DFT results

* a C dangling bond (backed by three Si) with added Cl near the interface of Al2O3 on 4H-SiC(0001), 1.1 Å into the 4H-SiC from interface 2, the C face, (000-1), of 4H-SiC against Al2O3: HISS (remark: one site in one model; the site was built around H, so may be tight; a lower structure may be missing; the passivant also bonds to other atoms; not checked against measurements) chlorine binding energy (positive when bound, relative to the free atom) for a charge-conserving reaction at q = 0 0.40 eV, Cl binding energy E_b (vs. free atom, positive = bound, E_F at the 4H-SiC VBM) 0.40 eV
* arsenic vacancy with an added chlorine atom near the interface of Al2O3 deposited on cation-terminated In0.5Ga0.5As(001), 2.0 Å deep in In0.5Ga0.5As, from interface 1 at its cation-terminated top (001) face bordering Al2O3: HSE06 hybrid DFT (remark: one site in one model; includes a wider rearrangement of the stack; not checked against measurements) chlorine binding energy (positive when bound, relative to the free atom) for a charge-conserving reaction at q = +1 2.68 eV, chlorine binding energy (positive when bound, relative to the free atom) for a charge-conserving reaction at q = 0 3.05 eV, Cl binding energy E_b (free-atom reference, E_F at the In0.5Ga0.5As VBM, positive = bound) 3.56 eV, energy released on binding a free Cl atom with the Fermi level in the middle of the In0.5Ga0.5As band gap 3.30 eV, binding energy with respect to free atomic chlorine for a Fermi level at the In0.5Ga0.5As conduction-band edge (positive means favourable) 3.04 eV